* Aurivillius-phase SBT (Cmc2₁), lithium substituting for bismuth (LiBi), μi = μi(pure element) for every species: hybrid DFT (HSE06) (remark: not checked against measurements) formation energy with Fermi level in mid gap 0.05 eV, most stable charge with Fermi level in mid gap -2 e, formation energy with Fermi level at valence band top (charge -2) 3.81 eV